Calculations on C40 molybdenum disilicide (calculated at 300 K) with DFT (r2SCAN) yield a force from third-order IFCs as % of that from second-order IFCs at classical thermal displacements of 11, a four-phonon percentage of the total scattering rate of heat-carrying phonons of 3 and a tunnelling contribution as a percentage of thermal conductivity of 1.
With DFT (r2SCAN), we obtain for lanthanum oxytelluride (space group I4/mmm, No. 139) an average on-site force constant of La of 176 N/m, an average on-site force constant of O of 132 N/m and an average on-site force constant of Te of 56 N/m.
With r2SCAN+U and HSE06, we obtain for CoBF₅ (space group C2/c, No. 15) a vibrational frequency with the highest IR intensity of 1022 1/cm, a maximum IR mode intensity of 792 km/mol, an infrared intensity sum of 2749 km/mol and an ωLO,max of 1150 1/cm.
Calculations on Cu2HgSnTe2S2 (space group C2) (at 300 K) with r2SCAN+rVV10 yield a lattice contribution to the thermal conductivity along a within one grain of size 100 nm of 0.84 W/m·K, a κL along b in a single 100 nm grain of 1.1 W/m·K and a lattice thermal conductivity along the c axis within a single 100 nm grain of 1.1 W/m·K.